Calculated properties

| formula | space group | case | functional | mean distance from Zn to its 12 nearest neighbours [Å] | mean distance from Ru to its 12 nearest neighbours [Å] |
|---|---|---|---|---|---|
| Pt3RuZn | P2/m | 1 + 1 superlattice | r²SCAN | 2.715 | 2.717 |